{"compound": "ordered Ba0.5Sr0.5HfO3", "space_group": "P4/mmm", "system": "+1.6% equibiaxial strain in (001)", "method": "MACE-MPA-0 (machine-learned potential)", "volume [Å³/atom]": 14.9}
{"compound": "Si2GeO6", "space_group": "C222", "system": "+1.5% equibiaxial strain in (100)", "method": "rigid-ion Morse (force field)", "volume [Å³/atom]": 15.1}